Computed values

We ran rev-vdW-DF2 on PbS (#139) and found that its shear modulus (Hill average) is 31.48 GPa, its Young's modulus (Hill average) is 79.65 GPa and its Poisson's ratio (Hill average) is 0.265. As measured, PbS (Fm-3m) has a Young's modulus of 68.95 GPa (polycrystal, PECS sintered, resonant ultrasound spectroscopy) and a Poisson's ratio of 0.27 (polycrystal). As measured, PbS (galena, Fm-3m) has a shear modulus of 31.9 GPa (single crystal, 298 K).
We ran PET-OMat-S (machine-learned potential) on Mg$_{5}$Hg$_{2}$Se$_{7}$ (#160) and found that its shear modulus (Hill average) is 15.17 GPa, its Young's modulus (Hill average) is 40.77 GPa, its elastic constant C11 is 68.50 GPa, its elastic constant C12 is 33.85 GPa, its elastic constant C13 is 28.99 GPa and its elastic constant C33 is 71.09 GPa.
We ran PET-OMat-S (machine-learned potential) on MnMo$_{5}$ (#65) (remark: not the ground state) and found that its shear modulus (Hill average) is 94.87 GPa, its Young's modulus (Hill average) is 248.5 GPa, its Poisson's ratio (Hill average) is 0.310, its longitudinal speed of sound in a polycrystal is 5.911 km/s, its transverse speed of sound in a polycrystal is 3.104 km/s and its elastic Debye temperature is 418.8 K.
We ran PET-OMat-S (machine-learned potential) on CuTiNS (#166) and found that its shear modulus (Hill average) is 32.66 GPa, its Young's modulus (Hill average) is 90.17 GPa, its elastic constant C11 is 169.9 GPa, its elastic constant C12 is 120.2 GPa, its elastic constant C13 is 92.74 GPa and its elastic constant C33 is 181.5 GPa.
We ran EAM (force field) on Co$_{3}$Ni$_{2}$ (#166) and found that its shear modulus (Hill average) is 70.05 GPa, its Young's modulus (Hill average) is 185.8 GPa, its elastic constant C11 is 300.9 GPa, its elastic constant C12 is 129.5 GPa, its elastic constant C13 is 104.5 GPa and its elastic constant C33 is 322.8 GPa.
When FeMg$_{5}$Cd (#40) is calculated with SevenNet-l3i5 (machine-learned potential) (remark: not the ground state), the shear modulus (Hill average) is 11.09 GPa, the Young's modulus (Hill average) is 30.64 GPa, the Poisson's ratio (Hill average) is 0.381, the longitudinal speed of sound in a polycrystal is 4.138 km/s, the transverse speed of sound in a polycrystal is 1.814 km/s and the elastic Debye temperature is 223.2 K.
When W2RuPt9 (P4/mmm) is calculated with PET-OMat-S (machine-learned potential), the shear modulus (Hill average) is 80.05 GPa, the Young's modulus (Hill average) is 217.0 GPa, the elastic constant C11 is 330.0 GPa, the elastic constant C12 is 206.8 GPa, the elastic constant C13 is 215.4 GPa and the elastic constant C33 is 316.8 GPa.
When Rb$_{2}$LiNF$_{6}$ (#225) is calculated with PBEsol, the shear modulus (Hill average) is 20.53 GPa, the Young's modulus (Hill average) is 53.98 GPa, the elastic constant C11 is 59.12 GPa, the elastic constant C12 is 43.37 GPa and the elastic constant C44 is 38.11 GPa.
When PtAu$_{4}$Ag$_{4}$ (#139) is calculated with PET-MAD-S 1.6 (machine-learned potential), the shear modulus (Hill average) is 27.95 GPa, the Young's modulus (Hill average) is 77.70 GPa, the elastic constant C11 is 167.2 GPa, the elastic constant C12 is 81.02 GPa, the elastic constant C13 is 103.5 GPa and the elastic constant C33 is 148.0 GPa.
We ran PET-OMat-S (machine-learned potential) on Nb$_{5}$W$_{2}$ (#139) and found that its shear modulus (Hill average) is 28.75 GPa, its Young's modulus (Hill average) is 82.30 GPa, its elastic constant C11 is 289.3 GPa, its elastic constant C12 is 165.1 GPa, its elastic constant C13 is 153.5 GPa and its elastic constant C33 is 274.9 GPa.
We ran PET-OMat-S (machine-learned potential) on MgTaPdAu (#99) and found that its shear modulus (Hill average) is 50.59 GPa, its Young's modulus (Hill average) is 133.4 GPa, its elastic constant C11 is 179.0 GPa, its elastic constant C12 is 99.40 GPa, its elastic constant C13 is 93.17 GPa and its elastic constant C33 is 173.5 GPa.
When Sn$_{2}$Ge$_{5}$S$_{7}$ (#166) is calculated with PET-OMAD-S (machine-learned potential), the shear modulus (Hill average) is 33.17 GPa, the Young's modulus (Hill average) is 85.49 GPa, the elastic constant C11 is 108.1 GPa, the elastic constant C12 is 32.95 GPa, the elastic constant C13 is 57.53 GPa and the elastic constant C33 is 96.65 GPa.
We ran PET-MAD-S 1.6 (machine-learned potential) on Ca2AuC (Cmcm) and found that its shear modulus (Hill average) is 21.24 GPa, its Young's modulus (Hill average) is 56.55 GPa, its Poisson's ratio (Hill average) is 0.332, its longitudinal speed of sound in a polycrystal is 3.828 km/s, its transverse speed of sound in a polycrystal is 1.922 km/s and its elastic Debye temperature is 233.0 K.
We ran SevenNet-l3i5 (machine-learned potential) on Mg$_{4}$SSe$_{2}$Te (#5) and found that its shear modulus (Hill average) is 16.58 GPa, its Young's modulus (Hill average) is 43.92 GPa, its highest zone-centre vibration of the computed cell is 333.8 cm⁻¹, its energy relative to the P-4m2 order is -0.386 meV/atom, its Poisson's ratio (Hill average) is 0.324 and its longitudinal speed of sound in a polycrystal is 4.516 km/s.
When Ca$_{2}$AgBiS$_{4}$ (#10) (at the lattice parameters of Ca$_{2}$AgBiSe$_{4}$) is calculated with PBEsol, the shear modulus (Hill average) is 12.25 GPa, the Young's modulus (Hill average) is 33.13 GPa, the Poisson's ratio (Hill average) is 0.352, the longitudinal speed of sound in a polycrystal is 3.503 km/s and the transverse speed of sound in a polycrystal is 1.674 km/s.
We ran Stillinger-Weber (force field) on Cd4HgSe2Te3 (R3m) and found that its shear modulus (Hill average) is 21.79 GPa, its Young's modulus (Hill average) is 56.54 GPa, its elastic constant C11 is 77.68 GPa, its elastic constant C12 is 31.82 GPa, its elastic constant C13 is 29.47 GPa and its elastic constant C33 is 81.30 GPa.